Calculated properties

alpha-Al2O3 (space group R-3c), As on O's site, net spin 0 μB at charge +1 and 1 μB at charge 0 by DD-r2SCAN (remark: a lower electronic state was found; such values missed their lab check) → reorganisation energy λ for q = +1, starting at the q = 0 equilibrium geometry 1.82 eV, reorganisation energy λ for q = 0, starting at the q = +1 equilibrium geometry 2.74 eV
the transition state of the gas-phase protolysis PtH2(MeCp)(CH3) + H2 → PtH3(MeCp) + CH4, singlet path by ωB97X-D3(BJ) → length of the breaking Pt–C bond 2.24 Å, Mayer bond order of the breaking Pt–C bond 0.58, interatomic distance of the H–H bond undergoing cleavage 1.04 Å, Mayer BO (H-H, breaking) 0.37, forming Pt–H bond length 1.68 Å, forming-bond Pt-H Mayer BO 0.50
In2O3 (Ia-3) with Br on 4.17% of the O sites (1.9×10²¹ cm⁻³), periodic array of neutral dopants, at the undoped r2SCAN lattice, no spin-orbit coupling by r2SCAN meta-GGA (remark: not checked against measurements) → calculated in-gap impurity band centroid above the valence band edge 0.11 eV, calculated lower edge of the impurity band (IB) in the bandgap relative to EV 0.04 eV, calculated energy above the VBM of the top of the impurity band in the bandgap 0.15 eV, degree of filling of the impurity band in the forbidden gap 100 %, Br character of the in-gap impurity band 12 %, fraction of the in-gap impurity band localized on the nearest neighbors of Br 2 %
α-quartz SiO₂ (space group P3₂21), Zr–Zr complex (Zr_Si–Zr_Si), charge -1, spin 1/2, about C1 symmetry, nucleus: O with 1 Si at 1.58 Å and 1 Zr at 1.97 Å, 3.69 Å from the atom with the most spin by PBEsol on HSE06 geometries (remark: a lower, rearranged state exists) → ¹⁷O hyperfine coupling (Axx + Ayy + Azz)/3 -20.8 MHz, anisotropic ¹⁷O hyperfine coupling constant b (A∥ = a + 2b) -3.25 MHz, ¹⁷O CQ -2.75 MHz, net spin within the atom's Voronoi cell 0.065 electrons
reaction IrF₆(g) + 1/2 Si₃H₈(g) → IrSi(s) + 1/2 SiF₄(g) + 4 HF(g) by optB88-vdW//rev-vdW-DF2 (remark: this method missed its lab check, putting depositions too far uphill) → ΔE_elec of reaction -9.77 eV, free energy change of the reaction at 200 °C, 1 bar of each gas -11.41 eV, free energy change of the reaction at 300 °C, 1 bar of each gas -11.78 eV, free energy change of the reaction at 400 °C, 1 bar of each gas -12.16 eV
4H-SiC (space group P6₃mc), Cl–vacancy complex (Cl_C–Vac_C), 4H polytype, charge +3, on the C site with 4 Si at 1.89 Å and the C site with 4 Si at 1.88 to 1.90 Å, atom: C with 4 Si at 1.82 to 1.91 Å, 3.1 Å from the defect by PBEsol ΔSCF on r2SCAN geometries (remark: such values missed their lab check) → C 1s core-level shift relative to the same site in the perfect crystal 1.40 eV, C 1s BE shift referenced to the mean over C sites in the pristine host 1.38 eV
Si-terminated CoSi₂(111)/Ta-terminated TaN(0001) (WC type) coincidence interface with Ru on the Co site, one solute atom per 0.86 nm², matched at 7:12 surface cells, rotated by 10.9°, TaN strained by -2.2% and -2.2% by RPBE (remark: the same calculation in r2SCAN missed its lab check; an idealized interface, with no sites tried inside the TaN; the conductor would break within itself first) → ΔW_sep per solute atom (Rice-Wang), solute on the CoSi₂ fracture surface, negative for embrittlement 0.54 eV
wurtzite GaN with Lu on 33.3% of the cation sites, (0001) film at +2% biaxial strain, one quasi-random Ga32Lu16N48 cell, single domain by DFT (PBEsol) (remark: not checked against measurements) → elastic modulus C11 233 GPa, elastic modulus C12 114 GPa, elastic modulus C13 109 GPa, elastic modulus C33 185 GPa, elastic modulus C44 76 GPa
CdTe, tellurium divacancy (Vac_Te–Vac_Te), charge +2, atom: Te with 4 Cd at 2.78 to 2.92 Å, 4.6 Å from the defect by HSE06 ΔSCF on r2SCAN geometries (remark: such values missed their lab check, which had only other elements) → Te 3d core-electron binding energy shift (ΔCEBE) relative to the pristine lattice 0.78 eV
excess Ti atom in non-crystalline Al₂O₃, charge +3, Fermi level at mid-gap, mean over cells' lowest sites by r2SCAN meta-GGA (remark: not checked against measurements; a learned potential made the glass) → formation energy in the Ti-rich limit (bulk Ti reference) -1.45 eV, solution energy relative to a free Ti atom -6.09 eV
zinc-blende GaAs (space group F-43m), Be on Ga's site next to Sn on Ga's site, charge 0, atom: Be with 4 As at 2.29 to 2.30 Å, part of the defect by r2SCAN ΔSCF (remark: such values missed their lab check, which had only other elements; one k-point can split like atoms by about 0.3 eV) → Be 1s core-level shift with respect to Be_Ga in the -1 charge state 0.26 eV
alpha-TeO2 (space group P41212), P on O's site by DD-RSH-CAM (remark: this charge state isn't settled) → closest phosphorus–oxygen distance, charge state +3 1.49 Å, off-center displacement of P (charge state +3) 1.91 Å, closest phosphorus–oxygen distance, charge state +1 1.49 Å, off-center displacement of P (charge state +1) 1.79 Å